| Crystal | Space group | Functional | Remark | Energy of mixing from Zr3GeO8 and Ti3GeO8 in the Pmmm structure [meV/atom] |
|---|---|---|---|---|
| orthorhombic Ge1 O8 Ti2 Zr1 | Pmmm, No. 47 | SevenNet-0 (machine-learned potential) | doubtful: the cell and its end members may not have kept one structure | 34.63 |